Simulation summary

We ran r²SCAN+rVV10 on the 6-cation-layer unsupported (001) slab of anatase TiO$_2$ (space group I41/amd) (without adsorbed species) (remark: not checked against measurements; these methods wrongly put other TiO2 phases below rutile) and found that its energy relative to the bulk rutile (P42/mnm) phase is 398.6 meV per cation and its energy of the crystal that it was cut from relative to the bulk rutile (P42/mnm) phase is -4.3 meV per cation.